The magnesium–arsenic complex (Mg_{Si}–As_{Si}) in 4H-silicon carbide (4H polytype, charge 0, spin 1/2, on the quasi-cubic site of Si and the quasi-cubic site of Si, about C1 symmetry, nucleus: Si with 4 C at 1.85 to 1.89 Å, 1.85 Å from the atom with the most spin, the lower in isotropic coupling's size of 2 such) was studied in DD-PBE0 on HSE06 geometries, where its integrated spin magnetization in the atom's Voronoi volume equals 0.004 electrons.

Within DFT-HSE06, the silicon–nitrogen complex (Si_{Ga}–N_{P}) in 3C-gallium phosphide (charge 0, spin 1/2, about Cs symmetry, nucleus: Ga with 4 P at 2.35 to 2.41 Å, 4.07 Å from the atom with the most spin, mean of 2 alike) (remark: probably depends on the cell's size) is found to have an integrated spin magnetization in the atom's Voronoi volume of 0.026 electrons, a site-projected net spin of s character (PAW sphere) of 0.012 electrons, an integrated p spin density inside the atomic PAW sphere of 0.010 electrons and a d-projected spin magnetization within the atom's PAW sphere of 0.002 electrons.

Technetium substituting for zirconium in monoclinic zirconia (P21/c) (charge 0, spin 3/2, about C1 symmetry, nucleus: Tc with 6 O at 1.94 to 2.16 Å, part of the defect and with the most spin) was studied in DFT-HSE06, where its integrated spin magnetization in the atom's Voronoi volume equals 2.449 electrons, its site-projected net spin of s character (PAW sphere) equals 0.010 electrons, its integrated p spin density inside the atomic PAW sphere equals 0.009 electrons, its d-projected spin magnetization within the atom's PAW sphere equals 2.311 electrons and its f-electron spin density integrated over the atomic PAW sphere equals 0.002 electrons.

Nickel substituting for lanthanum in hexagonal lanthanum oxide (charge -1, spin 1, about C3v symmetry, nucleus: La with 7 O at 2.37 to 2.86 Å, 3.94 Å from the atom with the most spin, mean of 6 alike) was studied in DD-PBE0 on HSE06 geometries, where its integrated spin magnetization in the atom's Voronoi volume equals 0.002 electrons.

Within r2SCAN on HSE06 geometries, yttrium substituting for zirconium in ZrSiO4 (zirconium silicate) (I41/amd) (charge 0, spin 1/2, about C1 symmetry, nucleus: O with 1 Si at 1.66 Å and 2 Zr at 2.22 to 2.29 Å, 2.32 Å from the atom with the most spin) (remark: the defect's images may have set the spin's place) is found to have an integrated spin magnetization in the atom's Voronoi volume of 0.319 electrons.

Within DD-PBE0 on HSE06 geometries, the magnesium–boron complex (Mg_{Si}–B_{Si}) in β-silicon nitride (P63/m) (charge -2, spin 1/2, about Cs symmetry, nucleus: Si with 4 N at 1.72 to 1.74 Å, 1.74 Å from the atom with the most spin) is found to have an integrated spin magnetization in the atom's Voronoi volume of 0.014 electrons.

Within PBEsol on HSE06 geometries, the oxygen–selenium complex (O_{i}–Se_{Si}) in diamond cubic silicon (charge +1, spin 1/2, about Cs symmetry, nucleus: Si with 3 Si at 2.33 to 2.35 Å and 1 Se at 2.59 Å, with the most spin, mean of 2 alike) (remark: probably depends on the cell's size) is found to have an integrated spin magnetization in the atom's Voronoi volume of 0.121 electrons.

Within DD-PBE0 on HSE06 geometries, the lithium–zirconium complex (Li_{i}–Zr_{Si}) in low quartz (silica) (charge 0, spin 1/2, about C2 symmetry, nucleus: Si with 4 O at 1.59 to 1.62 Å, 3.2 Å from the atom with the most spin, mean of 2 alike) is found to have an integrated spin magnetization in the atom's Voronoi volume of 0.003 electrons.

Within DD-PBE0 on HSE06 geometries, the yttrium–lanthanum complex (Y_{Zr}–La_{Hf}) in ordered Hf0.5Zr0.5O2 (Pc) (polar orthorhombic phase, Hf and Zr in alternate (001) planes, charge -1, spin 1/2, about C1 symmetry, nucleus: Y with 7 O at 2.16 to 2.37 Å, part of the defect, 6.97 Å from the atom with the most spin) (remark: this charge is never the stable one; the defect's images may have set the spin's place) is found to have an integrated spin magnetization in the atom's Voronoi volume of 0.000 electrons.

Within DD-PBE0 on HSE06 geometries, Mn on Si's site in zinc-blende SiGe (F-43m) (an ordered alloy, charge 0, spin 3/2, about C3v symmetry, nucleus: Si with 4 Ge at 2.40 Å, 7.84 Å from the atom with the most spin, mean of 6 alike) (remark: may be spin-contaminated; sensitive to the k-mesh) is found to have an integrated spin magnetization in the atom's Voronoi volume of -0.011 electrons.

Within DD-PBE0 on HSE06 geometries, the scandium–aluminum complex (Sc_{Hf}–Al_{Hf}) in baddeleyite-type hafnium oxide (charge -1, spin 1/2, about C1 symmetry, nucleus: Sc with 7 O at 2.04 to 2.76 Å, part of the defect, 2.76 Å from the atom with the most spin) (remark: this charge is never the stable one) is found to have an integrated spin magnetization in the atom's Voronoi volume of 0.006 electrons.

S on C's site next to interstitial H in C (Fd-3m) (charge 0, spin 1/2, about Cs symmetry, nucleus: C with 3 C at 1.47 to 1.55 Å and 1 S at 1.71 Å, 1.71 Å from the atom with the most spin, mean of 2 alike) was studied in r2SCAN on HSE06 geometries, where its integrated spin magnetization in the atom's Voronoi volume equals 0.073 electrons.